First-principles data

| formula | case | functional | calculated band gap [eV] |
|---|---|---|---|
| L1₁-ordered PtCu | +1.5% biaxial strain parallel to (11-20) | HSE06 | 0.00 |